{"compound": "tetragonal Y₂BiO₂", "space_group": "I4/mmm", "method": "hybrid DFT (HSE06)", "minimum optical phonon frequency ω_min at the Γ point (imaginary modes negative) [cm^-1]": 58.54}
{"compound": "trigonal Ba₂ZnH₆", "space_group": "P3̄m1", "system": "ε_biax = +1.2% in the (0001) plane", "method": "DFT (r2SCAN)", "calculated energy band gap [eV]": 1.91}